DFT results

At the r2SCAN+rVV10 level, Sr3Pb3SnS8 in R-3m shows a nearest neighbours (Sn–S) of 2.61 Å, a nearest neighbours (Sr–S) of 2.95 Å and a nearest neighbours (Pb–S) of 2.98 Å.

At the DFT (r2SCAN) level, Sc3SiSe2 in Immm shows a nearest neighbours (Sc–Si) of 2.66 Å and a nearest neighbours (Sc–Se) of 2.73 Å.

According to r2SCAN+rVV10, RuSnSb6 in C2/m has a nearest neighbours (Ru–Sb) of 2.61 Å, a nearest neighbours (Sb–Sb) of 2.85 Å and a nearest neighbours (Sn–Sb) of 2.91 Å.

At the r2SCAN+rVV10 level, Li2PbCeBr8 in P-1 shows a nearest neighbours (Li–Br) of 2.49 Å, a nearest neighbours (Ce–Br) of 2.75 Å and a nearest neighbours (Pb–Br) of 2.97 Å.

At the DFT (r2SCAN) level, Sr3In8Al3 in Immm shows a nearest neighbours (In–Al) of 2.88 Å, a nearest neighbours (In–In) of 2.93 Å, a nearest neighbours (Sr–Al) of 3.35 Å and a nearest neighbours (Sr–In) of 3.47 Å.

At the DFT (r2SCAN) level, BaGeV2O8 in P-3 shows a nearest neighbours (V–O) of 1.65 Å, a nearest neighbours (Ge–O) of 1.87 Å and a nearest neighbours (Ba–O) of 2.90 Å.

According to r2SCAN+U, Nd2Mo2O7 in I41/a has a nearest neighbours (Mo–O) of 2.02 Å and a nearest neighbours (Nd–O) of 2.28 Å.

According to r2SCAN+rVV10, C14H13CuN2O6P in P-1 has a nearest neighbours (H–O) of 0.97 Å, a nearest neighbours (H–C) of 1.08 Å, a nearest neighbours (C–O) of 1.26 Å, a nearest neighbours (N–C) of 1.32 Å, a nearest neighbours (C–C) of 1.36 Å and a nearest neighbours (P–O) of 1.51 Å.

According to DFT (r2SCAN), Cu2ScS3 in C2/m has a nearest neighbours (Cu–S) of 2.23 Å and a nearest neighbours (Sc–S) of 2.49 Å.

At the DFT (r2SCAN) level, Li4Sr3Ge2N6 in C2/m shows a nearest neighbours (Ge–N) of 1.83 Å, a nearest neighbours (Li–N) of 1.98 Å and a nearest neighbours (Sr–N) of 2.62 Å.

At the DFT (r2SCAN) level, Sc2AgIn3 in Pmm2 shows a nearest neighbours (Ag–In) of 2.71 Å, a nearest neighbours (In–In) of 2.84 Å, a nearest neighbours (Sc–In) of 3.15 Å and a nearest neighbours (Sc–Ag) of 3.18 Å.

At the DFT (r2SCAN) level, MgCr2Pd8 in C2/m shows a nearest neighbours (Cr–Pd) of 2.67 Å and a nearest neighbours (Mg–Pd) of 2.72 Å.

At the DFT (r2SCAN) level, Y4RuBi in C2/c shows a nearest neighbours (Y–Ru) of 2.85 Å and a nearest neighbours (Y–Bi) of 3.24 Å.

According to r2SCAN+rVV10, BaYBi in I4/mmm has a nearest neighbours (Y–Bi) of 3.32 Å and a nearest neighbours (Ba–Bi) of 3.65 Å.

At the DFT (r2SCAN) level, YFeGe2 in Pnma shows a nearest neighbours (Fe–Ge) of 2.39 Å and a nearest neighbours (Y–Ge) of 2.97 Å.

At the DFT (r2SCAN) level, LiTiF5 in C2/c shows a nearest neighbours (Ti–F) of 1.84 Å and a nearest neighbours (Li–F) of 1.86 Å.

According to DFT (r2SCAN), PtInGa3 in P21/m has a nearest neighbours (Pt–Ga) of 2.51 Å, a nearest neighbours (Ga–Ga) of 2.56 Å and a nearest neighbours (Pt–In) of 2.84 Å.

According to r2SCAN+U+rVV10, Mg4NiO4(OH)2 in P-3m1 has a nearest neighbours (O–H) of 0.96 Å, a nearest neighbours (Mg–O) of 2.03 Å and a nearest neighbours (Ni–O) of 2.11 Å.

At the DFT (r2SCAN) level, WNi14Zn in P4/mmm shows a nearest neighbours (Ni–Ni) of 2.46 Å, a nearest neighbours (Ni–Zn) of 2.49 Å and a nearest neighbours (W–Ni) of 2.49 Å.

At the r2SCAN+rVV10 level, Cs3Tl3PbI8 in R-3m shows a nearest neighbours (Pb–I) of 3.26 Å, a nearest neighbours (Tl–I) of 3.49 Å and a nearest neighbours (Cs–I) of 3.78 Å.

According to DFT (r2SCAN), PuClF in P-6m2 has a nearest neighbours (Pu–F) of 2.45 Å and a nearest neighbours (Pu–Cl) of 3.06 Å.

At the DFT (r2SCAN) level, Fr2Hf(BO3)2 in R-3m shows a nearest neighbours (B–O) of 1.38 Å, a nearest neighbours (Hf–O) of 2.08 Å and a nearest neighbours (Fr–O) of 3.05 Å.

According to DFT (r2SCAN), MnRu5Al4 in P4/mmm has a nearest neighbours (Ru–Al) of 2.56 Å and a nearest neighbours (Mn–Ru) of 2.57 Å.

At the r2SCAN+rVV10 level, Ba3LaLuS6 in R-3c shows a nearest neighbours (Lu–S) of 2.66 Å, a nearest neighbours (La–S) of 2.89 Å and a nearest neighbours (Ba–S) of 3.17 Å.